{"compound": "Ge1 Li2 O6 Te1", "space_group": "R3, No. 146", "method": "DFT (PBE)", "formation energy [eV/atom]": -1.53}
{"compound": "CoNiSn4", "space_group": "P4/mmm", "method": "DFT (PBE)", "remark": "doubtful: it includes the strain energy of another functional's geometry", "formation energy [eV/atom]": -0.09}
{"compound": "Bi1 Mg3", "space_group": "Pm-3m, No. 221", "method": "DFT (PBEsol)", "formation energy [eV/atom]": -0.14}
{"compound": "KLiPdBr4", "space_group": "Pmmm", "method": "DFT (LDA)", "formation energy [eV/atom]": -1.33}
{"compound": "C7 Ge1 Si8", "space_group": "P3m1, No. 156", "method": "DFT (LDA)", "remark": "doubtful: it includes the strain energy of another functional's geometry", "formation energy [eV/atom]": -0.09}
{"compound": "Al2 La3 O9 Ru1", "space_group": "Cmmm, No. 65", "method": "DFT (LDA)", "remark": "doubtful: it includes the strain energy of another functional's geometry", "formation energy [eV/atom]": -3.27}
{"compound": "ordered Si0.75Ge0.25O2", "space_group": "P4/mmm, No. 123", "method": "DFT (PBE)", "formation energy [eV/atom]": -1.37}
{"compound": "Ge1 Hf1", "space_group": "Cmcm, No. 63", "method": "DFT (PBE)", "formation energy [eV/atom]": -0.49}
{"compound": "I2 Te2 Y1", "system": "sheet", "method": "DFT (LDA)", "remark": "doubtful: it includes the strain energy of another functional's geometry", "formation energy [eV/atom]": -1.03}
{"compound": "Ag2 Cr1 F6 Li1", "space_group": "P21/c, No. 14", "method": "PBE+U", "formation energy [eV/atom]": -2.36}
{"compound": "Mo3 S6 Se2 W1", "space_group": "Cm, No. 8", "method": "PET-OMAD-S+D3(BJ) (machine-learned potential)", "formation energy [eV/atom]": -0.97}
{"compound": "As3 Cd4 Cu1", "space_group": "P-6m2, No. 187", "method": "PET-OMat-S (machine-learned potential)", "formation energy [eV/atom]": 0.10}